| formula | functional | remark | result |
|---|---|---|---|
| β-(InxGa1−x)2O3 (x = 0.125)/β-Al0.25In0.5Ga1.25O3 on β-Al0.25In0.5Ga1.25O3(010) | a dielectric-dependent hybrid + spin-orbit coupling | this method failed a lab check: barrier for holes | VBM of the first layer relative to the second layer -0.103 eV |
| Ba0.5Pb0.5Zr0.5Ti0.5O3/LaScO3 on LaScO3(001) | a dielectric-dependent hybrid + spin-orbit coupling | - | VBM of the first layer relative to the second layer 0.596 eV; calculated band gap E_g of the first layer 3.46 eV; calculated band gap E_g of the second layer 6.17 eV |